First-principles data

Crystal  Symmetry  Method  Remark  Formation energy [eV/atom]
YAl  Pm-3m  RPA@r2SCAN  -  -0.5
TiHf2CN2  I4/mmm  SCAN  -  -1.7
Al2NP  R3m  vdW-DF-C09  -  -0.8
ZnMgHg4SeTe5  Cm  N12  doubtful: it includes the strain energy of another functional's geometry  -0.3